First-principles data

HfSTe (space group P-3m1)
functional: optB88-vdW
remark: without LO-TO splitting
highest optical phonon frequency at Γ: 297 cm-1

Mo3C2P (space group R32)
functional: OFR2
average volume per atom: 11.7 Å^3/atom